First-principles data

orthorhombic ordered W0.75Mo0.25O3 (space group Amm2, orthorhombic), -1.2% uniaxial strain along [010]
functional: PBE
E_strain: 1.446 meV per atom
uniaxial stress (+ tensile, − compressive): -2.563 GPa

SnCuO2, ultrathin sheet, -0.75% biaxial strain in its plane
functional: PBE
E_strain: 1.790 meV per atom